Calculated properties

process H2O + Hf(OH)3(NH2) → NH3 + Hf(OH)4 in the aqueous phase, undissociated molecules at 1 mol/L in pure water, no explicit solvent
functional: DLPNO-CCSD(T)/CBS//B3LYP-D4 plus ωB97M-V/SMD solvation
remark: checked against only a few measurements
Gibbs energy of reaction at 25 °C: -71.5 kJ/mol

hydroxylated wurtzite ZnO(0001), with 5.6 bridging OH per nm², surface O atom (bonded to H and 2 Zn; donating an H bond to O; 0.1 Å above the adsorbate-free surface's top heavy atom) beside the adsorbed product of the step O-In(NMe2)2* + H2O → O-In(NMe2)(OH)* + HNMe2 (earlier: In(NMe2)3 monomer binds at O-H and loses NMe2 as HNMe2), coverage 0.92 per nm²
functional: r²SCAN ΔSCF on r²SCAN+rVV10 geometries
remark: its lab check passed, but had no case like this; the slab has an unscreened polarization field; the product may have lower forms
final-state (screening) part of the O 1s shift (relative to the substrate's own line): 0.72 eV